First-principles data

crystal & space group & system & functional & remark & result \\
\hline
the aqueous reaction C2H10O3Si3 (SMILES C[Si]1(C)O[SiH2]O[SiH2]O1) + H2O → Si(OH)(CH3)2(OSiH2OSiH2OH) & - & undissociated molecules at 1 mol/L in pure water, no explicit solvent & ωB97M-V/C-PCM//B3LYP-D4 & checked against only a few measurements & ΔG at 25 °C 11.7 kJ mol⁻¹ \\
Rh & Fm$\bar{3}$m & interstitial Br, lowest-energy site, Br coordinated by 6 Rh, relative to gas-phase Br$_2$ & PBEsol on rescaled r2SCAN geometries & not checked against measurements; the small cell strains the interstitial, raising its energy & energy of solution ΔE$_{sol}$ (ZPE not included) 7.13 eV; E$_{sol}$ incl. r2SCAN ZPE 7.18 eV \\